Bi3PtRh4La2 (space group P-4m2)
functional: MACE-MPA-0 (machine-learned potential)
average volume per atom: 22.5 Å³ per atom

Ge2Bi2S5 (space group P3m1), P3m1 site ordering, fraction of unlike pairs = 21%
functional: rev-vdW-DF2
average volume per atom: 22.9 Å³ per atom